amorphous In-Ga-Zn oxide (In:Ga:Zn = 1:4:1), O atom (bonded to 2 Ga and 1 Zn; 3.97 Å from the defect) at interstitial H (charge +1; as a hydroxyl; nearest metals Ga at 2.3 Å, Zn at 2.4 Å, Zn at 2.4 Å, Ga at 2.7 Å and Ga at 3.0 Å) by r²SCAN (remark: not checked against measurements; a learned potential made the glass; without the cell's charged background, about 0.2 eV higher per unit of positive charge; with the core hole its sign may differ) => initial-state O 1s core-level shift (CLS) from the mean O binding energy in the defect-free film 0.24 eV, O 1s BE shift (initial state only, same atom, defective minus pristine) 0.14 eV
amorphous ternary oxide containing gallium and zinc in a mole ratio of 5 to 1, O atom (bonded to 2 Ga and 1 Zn; 3.61 Å from the defect) at interstitial H (charge -1; as a hydroxyl; nearest metals Zn at 2.5 Å, Ga at 2.5 Å, Ga at 2.6 Å, Ga at 2.6 Å and Ga at 2.8 Å) by r²SCAN (remark: not checked against measurements; a learned potential made the glass; metals trap two of the electrons; without the cell's charged background, about 0.2 eV higher per unit of positive charge; with the core hole its sign may differ) => initial-state O 1s core-level shift (CLS) from the mean O binding energy in the defect-free film -0.07 eV, O 1s BE shift (initial state only, same atom, defective minus pristine) -0.03 eV
amorphous In-Ga-Zn oxide (In:Ga:Zn = 3:2:1), O atom (bonded to 1 In and 2 Ga; 3.54 Å from the defect) at an O vacancy with one H 2.4 Å away (charge -1; as H on metal; the missing O was bonded to 1 In, 1 Ga and 2 Zn; the metals nearest to the vacant site are In at 1.7 Å, In at 1.9 Å, Ga at 2.5 Å, In at 2.5 Å and In at 3.4 Å) by r²SCAN (remark: not checked against measurements; a learned potential made the glass; it may ionize in a larger cell; metals trap two of the electrons, and in HSE06 such forms are almost never as stable as charge +1; without the cell's charged background, about 0.2 eV higher per unit of positive charge; with the core hole its sign may differ) => initial-state O 1s core-level shift (CLS) from the mean O binding energy in the defect-free film -0.04 eV, O 1s BE shift (initial state only, same atom, defective minus pristine) -0.02 eV
a-InGaZnO (In:Ga:Zn = 10:1:1), O atom (bonded to 3 In; to 4 In without the defect; 2.51 Å from the defect) at an O vacancy holding two H (charge +2; as one H on metal and a hydroxyl; the missing O was bonded to 2 In and 1 Ga; nearest metals Ga at 1.8 Å, In at 2.0 Å, In at 2.3 Å, In at 3.2 Å and In at 3.5 Å) by r²SCAN (remark: not checked against measurements; a learned potential made the glass; without the cell's charged background, about 0.2 eV higher per unit of positive charge; with the core hole its sign may differ) => initial-state O 1s core-level shift (CLS) from the mean O binding energy in the defect-free film 0.19 eV, O 1s BE shift (initial state only, same atom, defective minus pristine) -0.06 eV
amorphous ternary oxide containing indium and gallium in a mole ratio of 1 to 5, O atom (bonded to 1 In and 2 Ga; 3.76 Å from the defect) at an O vacancy (charge +2; the missing O was bonded to 3 Ga; nearest metals Ga at 2.1 Å, Ga at 2.3 Å, Ga at 2.7 Å, Ga at 2.7 Å and Ga at 3.8 Å) by r²SCAN (remark: not checked against measurements; a learned potential made the glass; without the cell's charged background, about 0.2 eV higher per unit of positive charge; with the core hole its sign may differ) => initial-state O 1s core-level shift (CLS) from the mean O binding energy in the defect-free film -0.25 eV, O 1s BE shift (initial state only, same atom, defective minus pristine) -0.45 eV
amorphous ternary oxide containing gallium and zinc in a mole ratio of 1 to 5, O atom (bonded to 4 Zn; 3.67 Å from the defect) at an O vacancy (charge +2; the missing O was bonded to 1 Ga and 2 Zn; nearest metals Ga at 1.8 Å, Zn at 2.1 Å, Zn at 2.5 Å, Zn at 3.2 Å and Zn at 3.6 Å) by r²SCAN (remark: not checked against measurements; a learned potential made the glass; without the cell's charged background, about 0.2 eV higher per unit of positive charge; with the core hole its sign may differ) => initial-state O 1s core-level shift (CLS) from the mean O binding energy in the defect-free film -0.01 eV, O 1s BE shift (initial state only, same atom, defective minus pristine) 0.05 eV
amorphous ternary oxide containing gallium and zinc in a mole ratio of 1 to 1, O atom (bonded to 2 Ga and 1 Zn; 3.76 Å from the defect) at interstitial H (charge +1; as a hydroxyl; nearest metals Ga at 2.4 Å, Ga at 2.5 Å, Zn at 2.8 Å, Zn at 2.8 Å and Ga at 3.0 Å) by r²SCAN (remark: not checked against measurements; a learned potential made the glass; without the cell's charged background, about 0.2 eV higher per unit of positive charge; with the core hole its sign may differ) => initial-state O 1s core-level shift (CLS) from the mean O binding energy in the defect-free film 0.37 eV, O 1s BE shift (initial state only, same atom, defective minus pristine) 0.18 eV
amorphous ternary oxide containing indium and gallium in a mole ratio of 2 to 1, O atom (bonded to 1 In and 2 Ga; 2.53 Å from the defect) at interstitial H (charge -1; as H on metal; nearest metals Ga at 1.6 Å, In at 2.5 Å, In at 2.8 Å, In at 3.0 Å and Ga at 3.2 Å) by r²SCAN (remark: not checked against measurements; a learned potential made the glass; usually not the lowest form at this charge; without the cell's charged background, about 0.2 eV higher per unit of positive charge; with the core hole its sign may differ) => initial-state O 1s core-level shift (CLS) from the mean O binding energy in the defect-free film 0.01 eV, O 1s BE shift (initial state only, same atom, defective minus pristine) -0.65 eV